compound; system; method; shortest bond length of Ba at its most favourable position at the domain wall [Å]; net Bader charge of Ba at its preferred position at the wall [e]; shortest bond length of Ba in the energetically favoured domain [Å]; Bader charge on Ba in the energetically favored domain [e]
Ba_Pb substitutional defect at the 180° DW on (100) in tetragonal PbTiO₃; with a and b clamped to SrTiO3, charge 0, defect at (0, 0, 0) of the non-polar parent's cell, one defect per 65 Å² of wall; r2SCAN+rVV10; 2.77; 1.58; 2.74; 1.58